Simulation summary

[PBEsol+SOC] tetragonal BaMn₂Sn₂ [I4/mmm]: net magnetization = 0.00 μ_B/atom
[evGW0@PBEsol] BaBr3 [P-1]: calculated minimum direct energy gap = 4.319 eV
[r2SCAN+D3(BJ)-ATM] orthorhombic Ca₂ThTe₃S [Amm2]: direction-averaged optical dielectric constant = 5.970, long-wavelength index of refraction (isotropic average) = 2.443
[optB88-vdW] rhombohedral SrPbSe₂ [R3̄m], using the CaPbSe₂ cell parameters: calculated bandgap = 1.66 eV
[PET-OMat-S (machine-learned potential)] tetragonal CrFePt₂ [I4̄m2]: atomic volume = 13.3 Å^3/atom
[DFT-r2SCAN] rhombohedral VRuCoSi₃ [R3m], P = 3 GPa: mean density of states in a window of roughly ±0.2 eV centred on E_F = 0.591 states/eV per atom
[HSEsol] rhombohedral B₅N₂P₂As [R3m]: calculated bandgap = 0.79 eV
[DFT-HSE06] monoclinic NaCrTiS₄ [Cm], P = 2.5 GPa: atomic volume = 19.4 Å^3/atom